Calculated properties

Within r2SCAN+rVV10, Ca2PI (R-3m) is found to have a mean on site force constant (Ca) of 76 N/m, a mean on site force constant (P) of 109 N/m and a mean on site force constant (I) of 39 N/m.

Within r2SCAN, KAg3Se2 (C2/m) is found to have a static permittivity of 24.

LaHfTaO6 (P-31c) (at 600 K) was studied in r2SCAN, where its lattice thermal conductivity within one 100 nm grain (a) equals 2.4 W/(m K), its lattice thermal conductivity within one 100 nm grain (b) equals 2.4 W/(m K) and its lattice thermal conductivity within one 100 nm grain (c) equals 1.8 W/(m K).

Hole carriers in Ag2HgGeSe3S (Cm) was studied in r2SCAN with spin–orbit coupling (remark: The undoped crystal's own electrons and holes change the coefficient by 10 μV/K or more up to 10¹⁹ per cm³ at 600 K and up to 10²⁰ at 900 K, and the second set's often at heavier doping and lower temperature too. Those values, of which some even have their sign reversed, hang on the gap, and on giving electrons and holes the same relaxation time. r2SCAN usually makes a gap too narrow. HSE06 gives these bands a gap of 0.82 eV), where its highest power factor over relaxation time (300 K) equals 13 ×10¹⁰ W/(m K² s), its highest power factor over relaxation time (600 K) equals 36 ×10¹⁰ W/(m K² s) and its highest power factor over relaxation time (900 K) equals 54 ×10¹⁰ W/(m K² s).

Within r2SCAN with spin–orbit coupling, Ba2PbUO6 (Fm-3m) (remark: The undoped crystal's own electrons and holes change the coefficient by 10 μV/K or more up to 10¹⁸ per cm³ at 900 K, and the second set's often at heavier doping and lower temperature too. Those values hang on the gap, and on giving electrons and holes the same relaxation time. r2SCAN usually makes a gap too narrow. HSE06 gives these bands a gap of 2.46 eV) is found to have a undoped Seebeck coefficient with scattering by density of states (600 K) of 1000 μV/K and a undoped Seebeck coefficient with scattering by density of states (900 K) of 734 μV/K.

NaScP2S6 (Fdd2) (temperature: 600 K) was studied in r2SCAN, where its lattice thermal conductivity (a) equals 0.46 W/(m K), its lattice thermal conductivity (b) equals 0.73 W/(m K) and its lattice thermal conductivity (c) equals 0.98 W/(m K).

Within r2SCAN, Na2BaSi2O6 (P21) (temperature: 300 K) is found to have a lattice thermal conductivity within one 100 nm grain (a) of 0.87 W/(m K), a lattice thermal conductivity within one 100 nm grain (b) of 2.0 W/(m K) and a lattice thermal conductivity within one 100 nm grain (c) of 0.99 W/(m K).

Within r2SCAN and r2SCAN+rVV10, Ba2GeS4 (P21/m) is found to have a highest polar longitudinal frequency of 426 cm-1.

TiFe6Ge6 (P6/mmm) was studied in r2SCAN, where its mean on site force constant (Ti) equals 99 N/m, its mean on site force constant (Fe) equals 182 N/m and its mean on site force constant (Ge) equals 139 N/m.

Within r2SCAN, AgSeF6 (Fm-3m) (remark: may be too low, without LO-TO splitting) is found to have a highest phonon frequency of 474 cm-1.

Within r2SCAN+U and HSE06, Nd2Mo2O7 (I41/a) is found to have an electronic permittivity of 6.03, an ionic permittivity of 20.1, a refractive index of 2.45, a birefringence of 0.012, a reflectance below the gap of 0.177 and an electronic polarisability of 21.8 Å³ per formula unit.

Within r2SCAN+U, CaCo2O4 (Pnma) is found to have a highest polar longitudinal frequency of 704 cm-1.

Zn4InGaO7 (P63/mmc) was studied in r2SCAN, where its strongest Raman line equals 638 cm-1, its strongest Raman line percent of area equals 41, its strongest Raman line efficiency equals 81 ×10⁻⁹ per cm per sr, its total Raman efficiency equals 200 ×10⁻⁹ per cm per sr and its mean electronic permittivity equals 4.15.

Within r2SCAN+rVV10, BaSrMgSe3 (Pnma) is found to have a vibrational free energy (50 K) of 25 meV/atom, a vibrational free energy (100 K) of 19 meV/atom, a vibrational free energy (200 K) of -5 meV/atom, a vibrational free energy (298 K) of -41 meV/atom, a vibrational free energy (600 K) of -194 meV/atom and a vibrational free energy (1000 K) of -456 meV/atom.

Rb3BP2 (C2/c) (temperature: 300 K) was studied in r2SCAN+rVV10, where its cubic forces at classical thermal displacements percent of harmonic equals 23, its four phonon percent of heat carrying phonons scattering equals 15 and its tunnelling percent of conductivity equals 19.

hafnium oxide (Pbcn) was studied in r2SCAN, where its highest polar longitudinal frequency equals 753 cm-1.

Within r2SCAN, δ′-dititanium nitride (temperature: 600 K) (remark: metallic, and in good metals electrons carry most of the heat; by r2SCAN, their part is 19 W/(m K) at 300 K; the lattice part leaves out scattering by electrons, so may be too high) is found to have a lattice thermal conductivity (a) of 24 W/(m K), a lattice thermal conductivity (b) of 24 W/(m K) and a lattice thermal conductivity (c) of 22 W/(m K).

Within r2SCAN+rVV10, Y2TeSe2 (Immm) is found to have a nearest neighbours (Y–Se) of 2.83 Å and a nearest neighbours (Y–Te) of 3.05 Å.

Within r2SCAN+U, NiV2O6 (P42/mnm) (remark: has imaginary modes; without LO-TO splitting) is found to have a top optical phonon of 844 cm-1.

YMnGeO5 (P-1) (temperature: 300 K) was studied in r2SCAN+U, where its frequency below which heat is carried in 100 nm grains (50%) equals 88 cm-1 and its frequency below which heat is carried in 100 nm grains (90%) equals 333 cm-1.

SrTi4O8 (P-1) was studied in r2SCAN+U, where its isochoric specific heat at 298 K equals 0.601 J/(g K).

Within HSE06 with spin–orbit coupling, n-type conduction in ordered Sn0.5Ge0.5S (Pmc21) is found to have a Seebeck coefficient at 300 K (doping 1e+18 per cm³) of -470 μV/K, a Seebeck coefficient at 300 K (doping 1e+19 per cm³) of -277 μV/K, a Seebeck coefficient at 300 K (doping 1e+20 per cm³) of -113 μV/K and a Seebeck coefficient at 300 K (doping 1e+21 per cm³) of -40 μV/K.

Within r2SCAN, GaRhS3 (Pnma) (at 300 K) is found to have a lattice thermal conductivity within one 100 nm grain (a) of 3.7 W/(m K), a lattice thermal conductivity within one 100 nm grain (b) of 22 W/(m K) and a lattice thermal conductivity within one 100 nm grain (c) of 4.5 W/(m K).

Holes in CdGeAsP (Cc) was studied in HSE06 with spin–orbit coupling, where its highest power factor over relaxation time (with a coefficient of at least 100 microvolt per K, 300 K) equals 5.4 ×10¹⁰ W/(m K² s) and its highest power factor over relaxation time (with a coefficient of at least 100 microvolt per K, 600 K) equals 29 ×10¹⁰ W/(m K² s).